r2SCAN run on TiMnFeSb (F-43m, #216) finished: volume magnetization μ0M = 0.82 T, spin polarization ratio at the Fermi level = -74 %
r2SCAN run on FeRh9Zn2 (P4/mmm, #123) finished: volume magnetization μ0M = 0.35 T, spin polarization ratio at the Fermi level = -9 %